| compound | case | method | result |
|---|---|---|---|
| third intermediate in the aqueous cleavage of the Ge-O bond of GeCl(OH)2-OGeH3 (a cluster model of GeO2) by F⁻ | 3 further explicit waters, etchant at 1 mol/L, associative path; at this point: adduct | B3LYP-D4/C-PCM | Ge-O bond distance (bond to the leaving group) 2.056 Å; germanium–fluorine distance in the new bond 1.854 Å; angle between the newly formed bond and the leaving-group bond 175 deg |
| second intermediate species formed as HCl splits the germanium–oxygen bond of Ge(OH)2F-OGe(OH)3 (a cluster mimicking GeO2) in aqueous solution | 3 further explicit waters, etchant at 1 mol/L, its parts already together, associative path; at this point: adduct | B3LYP-D4/C-PCM | Ge-O bond distance (bond to the leaving group) 1.987 Å; germanium–chlorine distance in the new bond 2.185 Å; angle between the newly formed bond and the leaving-group bond 90 deg |
| first intermediate in the aqueous cleavage of the Ge-O bond of Ge(OH)F2-OGe(OH)3 (a cluster model of GeO2) by HF with H3O⁺ | 3 further explicit waters, etchant at 1 mol/L, its parts already together, associative path; at this point: adduct | B3LYP-D4/C-PCM | Ge-O bond distance (bond to the leaving group) 1.812 Å |
| fourth transition state in the aqueous cleavage of the Ge-O bond of Ge(OH)3-OGe(OH)3 (a cluster model of GeO2) by NH3 | 3 further explicit waters, etchant at 1 mol/L, associative path; at this point: Ge-O breaks | B3LYP-D4/C-PCM | Ge-O bond distance (bond to the leaving group) 2.624 Å; magnitude of the imaginary vibrational frequency 45 cm⁻¹ |
| first transition state in the aqueous cleavage of the Ge-O bond of Ge(OH)3-OSi(OH)3 (a cluster model of SiGe's oxide) by HCl | 3 further explicit waters, etchant at 1 mol/L, its parts already together, associative path; at this point: Ge-Cl forms | B3LYP-D4/C-PCM | Ge-O bond distance (bond to the leaving group) 1.772 Å; magnitude of the imaginary vibrational frequency 62 cm⁻¹; germanium–chlorine separation along the forming bond 2.722 Å; bond angle between the attacking and departing groups 87 deg |
| first intermediate in the aqueous cleavage of the Ge-O bond of GeF3-OSiH3 (a cluster model of SiGe's oxide) by HF2⁻ | 3 further explicit waters, etchant at 1 mol/L, associative path; at this point: adduct | B3LYP-D4/C-PCM | Ge-O bond distance (bond to the leaving group) 1.768 Å |
| third transition state in the aqueous cleavage of the Ge-O bond of GeF3-OSiH3 (a cluster model of SiGe's oxide) by F⁻ | 3 further explicit waters, etchant at 1 mol/L, associative path; at this point: 2 H transfers | B3LYP-D4/C-PCM | Ge-O bond distance (bond to the leaving group) 1.959 Å; magnitude of the imaginary vibrational frequency 604 cm⁻¹ |
| first intermediate in the aqueous cleavage of the Ge-O bond of GeCl3-OGeH3 (a cluster model of GeO2) by HF with H3O⁺ | 3 further explicit waters, etchant at 1 mol/L, its parts already together, associative path; at this point: adduct | B3LYP-D4/C-PCM | Ge-O bond distance (bond to the leaving group) 1.798 Å; germanium–fluorine distance in the new bond 1.897 Å; angle between the newly formed bond and the leaving-group bond 87 deg |
| second transition state in the aqueous cleavage of the Ge-O bond of GeF3-OSiH3 (a cluster model of SiGe's oxide) by water | 3 further explicit waters, in pure water, associative path; at this point: Ge-O forms | B3LYP-D4/C-PCM | Ge-O bond distance (bond to the leaving group) 1.766 Å; magnitude of the imaginary vibrational frequency 62 cm⁻¹; germanium–oxygen separation along the forming bond 3.078 Å; bond angle between the attacking and departing groups 179 deg |
| second intermediate species formed as HCl splits the germanium–oxygen bond of GeCl2(OH)-OGeH3 (a cluster mimicking GeO2) in aqueous solution | 3 further explicit waters, etchant at 1 mol/L, its parts already together, associative path; at this point: adduct | B3LYP-D4/C-PCM | Ge-O bond distance (bond to the leaving group) 1.963 Å |
| TS2 (aqueous Ge–O cleavage by OH⁻, Ge(OH)2F-OGe(OH)3 cluster model of GeO2) | 3 further explicit waters, etchant at 1 mol/L, associative path; at this point: Ge-O breaks | B3LYP-D4/C-PCM | Ge-O bond distance (bond to the leaving group) 2.763 Å; magnitude of the imaginary vibrational frequency 90 cm⁻¹ |
| aqueous GeH2(GeH3)-OH | before any attack on the bond shown by the dash | B3LYP-D4/C-PCM | Ge-O bond distance (bond to the leaving group) 1.837 Å |
| gaseous Ge(OMe)4 | name: tetramethoxygermane | ωB97X-D3(BJ) | Ge(center)–O(ligand) distance 1.753 Å; minimum bond angle θ(O–Ge–O) 107 deg; θ_max(O–Ge–O) 114 deg |
| intermediate 2 of the Ge(OH)3-OGeH3 + HF2⁻ reaction in water (Ge–O scission, cluster model of GeO2) | 3 further explicit waters, etchant at 1 mol/L, associative path; at this point: adduct | B3LYP-D4/C-PCM | Ge-O bond distance (bond to the leaving group) 2.022 Å; germanium–fluorine distance in the new bond 1.846 Å; angle between the newly formed bond and the leaving-group bond 174 deg |
| gaseous GeO⁺ | doublet, cation of: germanium monoxide | ωB97X-D3(BJ) | d(Ge–O) 1.769 Å |
| second transition state in the aqueous cleavage of the Ge-O bond of Ge(OH)3-OGe(OH)3 (a cluster model of GeO2) by HO2⁻ (keeping its O-O bond) | 3 further explicit waters, etchant at 1 mol/L, associative path; at this point: Ge-O breaks | B3LYP-D4/C-PCM | Ge-O bond distance (bond to the leaving group) 2.630 Å; magnitude of the imaginary vibrational frequency 63 cm⁻¹ |
| fourth transition state in the aqueous cleavage of the Ge-O bond of Ge(OH)2F-OGe(OH)3 (a cluster model of GeO2) by F⁻ | 3 further explicit waters, etchant at 1 mol/L, associative path; at this point: Ge-O breaks | B3LYP-D4/C-PCM | Ge-O bond distance (bond to the leaving group) 2.818 Å; magnitude of the imaginary vibrational frequency 31 cm⁻¹ |
| initial intermediate in aqueous-phase Ge–O bond breaking by HCl in the Ge(OH)2F–OGe(OH)3 cluster model of GeO2 | 3 further explicit waters, etchant at 1 mol/L, its parts already together, associative path; at this point: adduct | B3LYP-D4/C-PCM | Ge-O bond distance (bond to the leaving group) 1.786 Å; germanium–chlorine distance in the new bond 2.412 Å; angle between the newly formed bond and the leaving-group bond 91 deg |
| first transition state in the aqueous cleavage of the Ge-O bond of Ge(OH)3-OSi(OH)3 (a cluster model of SiGe's oxide) by water | 3 further explicit waters, in pure water, associative path; at this point: Ge-O forms | B3LYP-D4/C-PCM | Ge-O bond distance (bond to the leaving group) 1.761 Å; magnitude of the imaginary vibrational frequency 76 cm⁻¹; germanium–oxygen separation along the forming bond 2.508 Å; bond angle between the attacking and departing groups 81 deg |
| second intermediate in the aqueous cleavage of the Ge-O bond of Ge(OH)2F-OGe(OH)3 (a cluster model of GeO2) by water | 3 further explicit waters, in pure water, associative path; at this point: adduct | B3LYP-D4/C-PCM | Ge-O bond distance (bond to the leaving group) 1.802 Å |
| the second intermediate in the aqueous cleavage of the Ge-O bond of Ge(OH)2F-OGe(OH)3 (a cluster model of GeO2) by H3PO4 | 3 further explicit waters, etchant at 1 mol/L, associative path; at this point: adduct | B3LYP-D4/C-PCM | Ge-O bond distance (bond to the leaving group) 2.052 Å |
| first transition structure for scission of the Ge-O bond of Ge(OH)3-OGeH3, a molecular model of GeO2, by the F⁻ ion in water | 3 further explicit waters, etchant at 1 mol/L, associative path; at this point: Ge-F forms | B3LYP-D4/C-PCM | Ge-O bond distance (bond to the leaving group) 1.777 Å; magnitude of the imaginary vibrational frequency 109 cm⁻¹; germanium–fluorine separation along the forming bond 2.478 Å; bond angle between the attacking and departing groups 80 deg |
| second transition state in the aqueous cleavage of the Ge-O bond of Ge(OH)2F-OSiH3 (a cluster model of SiGe's oxide) by OH⁻ | 3 further explicit waters, etchant at 1 mol/L, associative path; at this point: Ge-O breaks | B3LYP-D4/C-PCM | Ge-O bond distance (bond to the leaving group) 2.775 Å; magnitude of the imaginary vibrational frequency 90 cm⁻¹ |
| first transition state for Ge–O bond cleavage in Ge(OH)2F-OGe(OH)3 (GeO2 cluster model) by H3PO4 in water | 3 further explicit waters, etchant at 1 mol/L, associative path; at this point: Ge-O forms | B3LYP-D4/C-PCM | Ge-O bond distance (bond to the leaving group) 1.752 Å; magnitude of the imaginary vibrational frequency 51 cm⁻¹; germanium–oxygen separation along the forming bond 2.779 Å; bond angle between the attacking and departing groups 82 deg |